Calculated properties

| crystal | case | theory | remark | net Bader charge of the oxygen atom in the ground state [e] | Bader charge on O in the core-hole state, including the charge of the hole [e] | change in adsorbate Bader electron population from the ground state to the core-hole state (overestimates electron transfer) |
|---|---|---|---|---|---|---|
| bare GaAs (110) substrate | O atom (bonded to Ru, and to Ga of the surface; one of 2 alike) of intact adsorbed RuO4, adsorption density 0.74 nm⁻² | r²SCAN on r²SCAN+rVV10 geometries | partly dissociated, with a bond stretched by over 18%; a bond of the surface opens | -0.98 | -0.68 | 0.57 |